Calculated properties

Formula, Symmetry, System, Functional, Remark, Result
YTiGe, "I4/mmm, no. 139", -, DFT-LDA, -, density of states within about 0.2 eV of the Fermi level 1.706 states/eV per atom; largest spin moment on one atom 0.000 μB
Pd₅Te₂, "C2/m, no. 12", -, GGA-PBEsol, -, formation energy -0.30 eV/atom
wurtzite MgSe, P63mc, "Ga substituting for Mg, 1 in 24", HSE06 hybrid DFT, -, lattice constant a 4.234 Å; lattice constant c 6.819 Å; mean distance from the doped site to its 4 nearest neighbours 2.629 Å; change in volume per atom 0.365 %
AgFeZr₂F₁₁, "C2/m, no. 12", -, r2SCAN meta-GGA, -, lattice constant a 9.302 Å; lattice constant b 6.897 Å; lattice constant c 7.805 Å
In₂AlTe₄, "I-42m, no. 121", "substitutional Ge on the In site (GeIn), 1 in every 8 substituted", r2SCAN meta-GGA, doubtful: it relaxed to a cell whose proportions differ from the given one's by over 8%, density of states within about 0.4 eV of the Fermi level 0.265 states/eV per atom
NaBa₃Nb₂O₉, "P-3m1, no. 164", "neutral missing O atom (VO) (next to 2 Nb), 30-atom supercell", GGA-PBEsol, -, density of states within about 0.4 eV of the Fermi level 0.000 states/eV per atom
RuIr₆Ni, "P4/mmm, no. 123", "neutral missing Ir atom (VIr) (next to 8 Ir and 4 Ni), pure-element reservoirs, 32-atom supercell", HSE06 hybrid DFT, doubtful: it includes the strain energy of another functional's geometry, formation energy 2.98 eV
CoPdSi4, R-3m, "neutral Co vacancy, 24-atom cell", r2SCAN meta-GGA, -, mean outward shift of the defect site's first shell of neighbours -0.089 Å; largest shift of a host atom 0.559 Å
ordered Hf₀.₅Ti₂.₅NbN₄, "I4/mmm, no. 139", "neutral native N interstitial (Nᵢ), pure-element reservoirs, 32-atom supercell", r2SCAN meta-GGA, -, formation energy 3.47 eV
Ba₆Zn₂HgIn₃, "Immm, no. 71", -, GGA-PBEsol, -, volume 34.7 Å³/atom
FrCuAs(010) surface, "C2/m, no. 12", slab thickness = 8.3 Å, r2SCAN+D3(BJ)-ATM+SOC, doubtful: it includes the strain energy of another functional's geometry, surface energy 0.74 J/m2
ordered In₀.₈₇₅Al₀.₁₂₅As₀.₆₂₅Sb₀.₃₇₅, "Pm, no. 6", -, HSE06 hybrid DFT, -, calculated widest gap near the Fermi level 0.246 eV; calculated gap between filled and empty levels 0.246 eV